Computed values

clean Co(0001), surface Co atom (bonded to H and 9 Co; level with the adsorbate-free surface's top heavy atom; one of 2 alike) beside reacted PH3 (split into PH2 (on Co) and H (on Co)), at a coverage of 1.19/nm²
functional: r2SCAN ΔSCF on r2SCAN+rVV10 geometries
remark: its lab check passed, but had no case like this; other products may be lower; about the mean of a spin-split line
Co 2p3/2 relative binding energy (substrate line set to zero): -0.03 eV
Co 2p3/2 initial-state shift vs. the substrate line: -0.05 eV
Co 2p3/2 core-level shift from the substrate line (final-state part only): 0.02 eV

bare CoSi2(111), ending in a Si-Co-Si trilayer, surface Co atom (bonded to 7 Si, and to Cl of the adsorbate; 0.5 Å below the adsorbate-free surface's top heavy atom) beside reacted Si2Cl6 (split into Cl5Si2 (on Co) and Cl (on Co and Si)), coverage 0.91 per nm²
functional: PBEsol ΔSCF on r2SCAN+rVV10 geometries
remark: its lab check passed, but had no case like this; other products may be lower
Co 2p3/2 relative binding energy (substrate line set to zero): -0.28 eV